With r²SCAN-L, we obtain for VCrMnGe (F-43m) (-2.4% uniaxial strain along [110]) (remark: doubtful) a density of states within about 0.2 eV of the Fermi level of 0.639 states/eV per atom, a mean Fermi velocity of 2.157 10⁵ m/s, a spin polarisation near the Fermi level of -93.93 % and a largest spin moment on one atom of 1.546 μB. Calculations on Cu₃AsSe₄ (Pmm2) with PBEsol+D3(BJ) yield a density of states within about 0.4 eV of the Fermi level of 0.553 states/eV per atom. With PBEsol, we obtain for Au₄Cu₃ (I4/mmm) (remark: without LO-TO splitting) a highest zone-center phonon of 217 cm-1. With SCAN, we obtain for Ba₂WInO₆ (Fm-3m) (remark: doubtful: the average over energy may be far from the value at the Fermi level itself, and can even change the other way) a density of states within about 0.2 eV of the Fermi level of 0.804 states/eV per atom.